Calculated properties

Ra2SrBr6 (P-62m) (on the lattice of Ba2SrBr6) was studied in PBE0, where its theoretical E<sub>g</sub>^dir equals 5.510 eV.